Computed values

Q: What does r2SCAN+rVV10 give for the reaction Si3H8 → SiH(SiH3)2* + H* (opening one of the surface's Si-Si bonds) on Si(110), with one H on each top Si atom (1.25 nm² cell) (remark: not checked against measurements)?
A: The reaction energy from the separated reactants to the adsorbed products is 0.71 eV.

Q: What does transition-state theory on optB88-vdW//r2SCAN+rVV10 give for the reaction Ta(NtBu)(NMe2)3 → C10H26N4Ta* + H* (by C-H scission; Ta(NtBu)(NMe2)3 = (tert-butylimido)tris(dimethylamido)tantalum) at a full inhibitor layer of (dimethylamino)trimethylsilane (bound by SiMe3(NMe2) → SiC5H14N* + ½ H2; 1.9 per nm²) on clean Ru(0001) (1.57 nm² cell, gas at 10 Pa) (remark: not checked against measurements; an unconfirmed saddle; the inhibitors move aside, over an unknown barrier; with estimated vibrations)?
A: The Arrhenius activation energy Ea with the adsorbed state as initial state, T = 250 °C is 1.22 eV and the lg(k/s⁻¹) for the reaction starting from the adsorbed state, 250 °C is -3.0.

Task: estimate the transition-state theory on r2SCAN+rVV10 result for the reaction Ge-H* + MoCl5 → Ge-MoCl4* + HCl on Ge(100)-(2×1):H with one H per dimer atom (1.28 nm² cell, gas at 10 Pa) (remark: not checked against measurements).
Answer: Arrhenius desorption energy E_des of the gaseous product, T = 250 °C 0.17 eV, log10 of the prefactor of desorption of the gaseous product in s⁻¹ at 250 °C 14.5 and log10 k_des (k_des in s⁻¹) for the gaseous product at 250 °C 12.9

Q: What does transition-state theory on HSE06-D3(BJ)//r2SCAN+rVV10 give for the reaction O-H* + MoCl5 → O-MoCl4* + HCl on GaN(0001) with every outermost Ga atom capped, 75% by OH and 25% by H2O (1.05 nm² cell, gas at 10 Pa) (remark: r2SCAN+rVV10 missed its lab check on sticking probabilities; a higher saddle may lie on the way; a lower, reacted state exists; includes a surface proton's move; other bonds change too; the polar slab has an unscreened field; the slab has a lower form)?
A: The log10 of the site-normalised net rate (s⁻¹) at 150 °C, parallel reactions not considered is -1.4, the log10 of the site-normalised net rate (s⁻¹) at 250 °C, parallel reactions not considered is 1.2, the log10 of the site-normalised net rate (s⁻¹) at 350 °C, parallel reactions not considered is 3.0 and the log10 of the site-normalised net rate (s⁻¹) at 450 °C, parallel reactions not considered is 3.5.

Task: estimate the transition-state theory on r2SCAN+rVV10 result for the reaction [C4H9S]* + RuCpEt(CO)2 → Et* + [C4H9S]Ru(C5H5)(CO)2 (RuCpEt(CO)2 = dicarbonyl(cyclopentadienyl)(ethyl)ruthenium) at a full inhibitor layer of butanethiol (bound by BuSH → C4H9S* + ½ H2; 6.1 per nm²) on clean Cu(111) (1.48 nm² cell, gas at 10 Pa) (remark: not checked against measurements; a surface atom is drawn up, over an unknown barrier; an inhibitor lifts off the surface, over an unknown barrier; from a constrained structure, not a true saddle; with estimated vibrations).
Answer: log10 of the attempt frequency for reaction from the adsorbed state in s⁻¹ at 250 °C 12.2 and lg(k/s⁻¹) for the reaction starting from the adsorbed state, 250 °C -38.7

Q: What does transition-state theory on rev-vdW-DF2//r2SCAN+rVV10 give for the reaction [C4H9S]* + Hf(OiPr)4 → OiPr* + [C4H9S]Hf(OiPr)3 (Hf(OiPr)4 = tetraisopropoxohafnium) at a full inhibitor layer of butanethiol (bound by BuSH → C4H9S* + ½ H2; 6.1 per nm²), less one molecule per cell, on bare W(110) (1.48 nm² cell, gas at 10 Pa) (remark: not checked against measurements; from a constrained structure, not a true saddle; the reference layer relaxed to a lower form; with estimated vibrations)?
A: The lg(k/s⁻¹) for the reaction starting from the adsorbed state, 250 °C is -56.6.

Q: What does rev-vdW-DF2//r2SCAN+rVV10 give for the reaction O-[C3H9Si]* + Cu(dmap)2 → O-Cu(dmap)* + [C3H9Si]dmap (Cu(dmap)2 = bis(1-dimethylamino-2-propoxo)copper) at a full inhibitor layer of (dimethylamino)trimethylsilane (bound by SiMe3(NMe2) + H* → SiC3H9* + C2H7N; 2.8 per nm²), less one molecule per cell, on amorphous SiO2 with 4.1 OH/nm² (1.45 nm² cell) (remark: not checked against measurements; one patch of a glass that a learned potential made; the slab has a lower form)?
A: The reaction energy from the separated reactants to the adsorbed products is 0.35 eV and the overall reaction energy, separated reactants to separated products is 0.72 eV.

Q: What does rev-vdW-DF2//r2SCAN+rVV10 give for the reaction Ru(EtCp)2 → C14H17Ru* + H* (by C-H scission, on the surface's metal atoms; Ru(EtCp)2 = bis(ethylcyclopentadienyl)ruthenium) at a full inhibitor layer of (dimethylamino)trimethylsilane (bound by SiMe3(NMe2) → SiC5H14N* + ½ H2; 2.0 per nm²) on uncovered t-W2N(001), β-Mo2N prototype (1.46 nm² cell) (remark: not checked against measurements; its electronic state is in doubt; the slab has a lower form; the top may be a constrained point on the way into the layer)?
A: The apparent activation energy relative to the separated reactants is 0.83 eV, the activation barrier from the adsorbed state is 1.74 eV and the ΔE‡ shift of the TS level by the inhibitor (inhibited − uninhibited, best site on each) is 4.24 eV.

Q: What does optB88-vdW//r2SCAN+rVV10 give for tetrakis(dimethylamido)zirconium adsorbed on a full inhibitor layer of acetylacetone (enol) (bound by Hacac + OH* → C5H7O2* + H2O; 3.0 per nm²) on hydroxylated m-ZrO2(-111) surface (4.5 bridging OH/nm²) (1.33 nm² cell) (remark: not checked against measurements)?
A: The ΔE_ads for the molecularly adsorbed state (negative = stable) is -0.85 eV.

Q: What does transition-state theory on ωB97M-V//r2SCAN+rVV10 give for the reaction Hf(NMe2)4 → HfC8H24N4(H)* (in which the surface's O-H bond parts, with what it took from the surface in brackets; Hf(NMe2)4 = tetrakis(dimethylamido)hafnium) at a full inhibitor layer of butyl(dimethylamino)dimethylsilane (bound by SiMe2(nBu)(NMe2) + H* → SiC6H15* + C2H7N; 2.5 per nm²), less one molecule per cell, on amorphous HfO2 with 6.7 OH/nm² (1.19 nm² cell, gas at 10 Pa) (remark: not checked against measurements; one patch of a glass that a learned potential made; the product can fall back, so it assumes a further step that takes 1 s; with estimated vibrations)?
A: The log10 of the site-normalised net rate (s⁻¹) at 150 °C, parallel reactions not considered is -0.8, the log10 of the site-normalised net rate (s⁻¹) at 250 °C, parallel reactions not considered is -4.6 and the log10 of the site-normalised net rate (s⁻¹) at 350 °C, parallel reactions not considered is -7.2.

Task: estimate the r2SCAN+rVV10 result for the reaction [C4H9S]* + Si(NCO)4 → NCO* + [C4H9S]Si(NCO)3 at a full inhibitor layer of butanethiol (bound by BuSH → C4H9S* + ½ H2; 5.9 per nm²) on clean Mo(110) (1.54 nm² cell).
Answer: Bader atomic charge of the Mo atom taking part in the reaction, at the transition state 0.47 e, Bader atomic charge of the S atom taking part in the reaction, at the transition state -0.60 e, Bader atomic charge of the Si atom taking part in the reaction, at the transition state 3.14 e and Bader atomic charge of the N atom taking part in the reaction, at the transition state -1.62 e

Q: What does transition-state theory on rev-vdW-DF2//r2SCAN+rVV10 give for the reaction [C3H3N2]* + Ru(tmm)(CO)3 → [C3H3N2]Ru(tmm)(CO)2* + CO (Ru(tmm)(CO)3 = tricarbonyl(trimethylenemethane)ruthenium) at a full inhibitor layer of imidazole (bound by imidazole → C3H3N2* + ½ H2; 3.9 per nm²) on pristine TiN(100) (1.78 nm² cell, gas at 10 Pa) (remark: not checked against measurements; a higher saddle may lie on the way; from a constrained structure, not a true saddle; its electronic state is in doubt; other bonds change too; the top may be a constrained point on the way into the layer; with estimated vibrations)?
A: The log10 of the site-normalised net rate (s⁻¹) at 150 °C, parallel reactions not considered is -13.6, the log10 of the site-normalised net rate (s⁻¹) at 250 °C, parallel reactions not considered is -11.5 and the log10 of the site-normalised net rate (s⁻¹) at 350 °C, parallel reactions not considered is -10.0.

Q: What does transition-state theory on r2SCAN+rVV10 give for MoO2Cl2 adsorbed on a full inhibitor layer of butylphosphonic acid (bound by BuPO3H2 → PC4H10O3* + ½ H2; 4.8 per nm²) on bare Pt(111) (1.67 nm² cell, gas at 10 Pa) (remark: not checked against measurements; with estimated vibrations)?
A: The common logarithm of the fraction of sites occupied by the intact molecule at equilibrium at 400 °C, disregarding reactions is -7.9.

Q: What does r2SCAN+rVV10 give for the reaction O-[C3H9Si]* + WF6 → O-WF5* + [C3H9Si]F at a full inhibitor layer of (dimethylamino)trimethylsilane (bound by SiMe3(NMe2) + H* → SiC3H9* + C2H7N; 2.7 per nm²) on amorphous Al2O3 with 7.2 OH/nm² (1.11 nm² cell) (remark: one patch of a glass that a learned potential made; the slab has a lower form)?
A: The Bader atomic charge of the O atom taking part in the reaction, at the transition state is -1.34 e, the Bader atomic charge of the Si atom taking part in the reaction, at the transition state is 3.00 e, the Bader atomic charge of the W atom taking part in the reaction, at the transition state is 3.41 e and the Bader atomic charge of the F atom taking part in the reaction, at the transition state is -0.80 e.

Task: estimate the transition-state theory on r2SCAN+rVV10 result for the reaction Hf(OiPr)4 → C12H27HfO4* + H* (by C-H scission, on the surface's metal atoms; Hf(OiPr)4 = tetraisopropoxohafnium) on distorted bare cubic TaN(100) surface (1.54 nm² cell, gas at 10 Pa) (remark: this method missed its lab check on sticking probabilities; a structure isn't fully relaxed; the ideal slab's distortion is peculiar to this cell).
Answer: Arrhenius activation energy Ea with the adsorbed state as initial state, T = 250 °C 1.17 eV, log10 of the attempt frequency for reaction from the adsorbed state in s⁻¹ at 250 °C 12.5, lg(k/s⁻¹) for the reaction starting from the adsorbed state, 250 °C 1.3, log10(k_−1/s⁻¹) for the reverse step at 250 °C -4.3 and log10 of the reactive sticking probability at 250 °C 0.0

Task: estimate the transition-state theory on rev-vdW-DF2//r2SCAN+rVV10 (no better than guessing on published processes) result for the initial uptake of tetraisopropoxohafnium with no inhibitor on Si(100)-(2×1), with one H on each dimer atom versus amorphous SiO2 with 4.1 OH per nm² (precursor at 10 Pa) (remark: this method missed its lab check on sticking probabilities; first steps on ideal surfaces, not a film's selectivity; one patch of a glass that a learned potential made; the limits are for a further step that takes 1 s or no time; the slab has a lower form; this approach missed its lab check on selectivity).
Answer: lower-limit uptake-rate ratio of hydrogen-passivated silicon to SiO2 at 150 °C (log10 scale) -12.0 and upper-bound log10 relative uptake rate on H-passivated Si with respect to SiO2 at 150 °C -10.9

Task: estimate the transition-state theory on optB88-vdW//r2SCAN+rVV10 result for the reaction [C5H14NSi]* + HfCl4 → Cl* + [C5H14NSi]HfCl3* at a full inhibitor layer of (dimethylamino)trimethylsilane (bound by SiMe3(NMe2) → SiC5H14N* + ½ H2; 2.0 per nm²) on bare Rh(111) (0.99 nm² cell, gas at 10 Pa) (remark: not checked against measurements; its electronic state is in doubt; r2SCAN+rVV10's magnetism here may be an artefact; the product can fall back, so it assumes a further step that takes 1 s; with estimated vibrations).
Answer: log10 of the site-normalised net rate (s⁻¹) at 150 °C, parallel reactions not considered -13.8, log10 of the site-normalised net rate (s⁻¹) at 250 °C, parallel reactions not considered -13.6 and log10 of the site-normalised net rate (s⁻¹) at 350 °C, parallel reactions not considered -13.5

Q: What does HSE06-D3(BJ)//r2SCAN+rVV10 give for the reaction Mo(NtBu)2(NMe2)* + H2 → MoH(NtBu)2* + HNMe2 on amorphous WO3 with 4.1 OH per nm² (a model of tungsten's native oxide), carrying the product of O-H* + Mo(NtBu)2(NMe2)2 → O-Mo(NtBu)2(NMe2)* + HNMe2 (1.46 nm² cell) (remark: not checked against measurements; one patch of a glass that a learned potential made; the precursor's own reaction is doubtful)?
A: The activation barrier from the adsorbed state is 1.23 eV, the apparent activation energy relative to the separated reactants is 1.16 eV, the reaction energy from the separated reactants to the adsorbed products is -0.38 eV, the overall reaction energy, separated reactants to separated products is 0.52 eV and the desorption energy E_des of the gas-phase product is 0.90 eV.

Q: What does transition-state theory on optB88-vdW//r2SCAN+rVV10 give for the reaction Ru(EtCp)2 → C14H17Ru* + H* (by C-H scission; Ru(EtCp)2 = bis(ethylcyclopentadienyl)ruthenium) at a full inhibitor layer of aniline (bound by aniline → C6H6N* + ½ H2; 4.3 per nm²) on pristine NiAl(110) (0.92 nm² cell, gas at 10 Pa) (remark: not checked against measurements; from a constrained structure, not a true saddle; with estimated vibrations)?
A: The Arrhenius activation energy Ea with the adsorbed state as initial state, T = 250 °C is 3.87 eV, the lg(k/s⁻¹) for the reaction starting from the adsorbed state, 250 °C is -23.3 and the log10 of the reactive sticking probability at 250 °C is -32.8.

Task: estimate the transition-state theory on optB88-vdW//r2SCAN+rVV10 (no better than guessing on published processes) result for the initial uptake of tricarbonyl(2,3-dimethylbutadiene)ruthenium with no inhibitor on Ru(0001) (clean) vs. a-Al2O3 (7.2 F per nm²) (precursor at 10 Pa) (remark: r2SCAN+rVV10 missed its lab check on sticking probabilities; first steps on ideal surfaces, not a film's selectivity; one patch of a glass that a learned potential made; the slab has a lower form; this approach missed its lab check on selectivity; uptake on Ru(0001) may be too high).
Answer: log₁₀ of the Ru(0001)-to-fluorinated Al2O3 uptake rate ratio at 250 °C 7.1 and log₁₀ of the Ru(0001)-to-fluorinated Al2O3 uptake rate ratio at 350 °C 6.7

Q: What does ωB97M-V//r2SCAN+rVV10 give for the reaction [C9H21NO3Si]H* + HfCl4 → [C9H21NO3Si]HfCl3* + HCl at a full inhibitor layer of (3-aminopropyl)triethoxysilane (bound by APTES → SiC9H22NO3* + H*; 1.7 per nm²) on amorphous Si3N4 with 4.3 NH2 and 4.3 NH per nm² (1.16 nm² cell) (remark: not checked against measurements; from a constrained structure, not a true saddle; its edge-sharing tetrahedra may be unusually reactive; one patch of a glass that a learned potential made; the products lie above the transition state; the reference layer relaxed to a lower form; the slab has a lower form)?
A: The apparent activation energy relative to the separated reactants is -0.09 eV.